RPBE//rev-vdW-DF2 run on reaction SiH4* + Br* → SiH3* + HBr* on Si/Ti-terminated C54-TiSi2(131) (axes a < b < c) (remark: not checked against measurements) finished: reaction energy for separately adsorbed reactants and products = 1.00 eV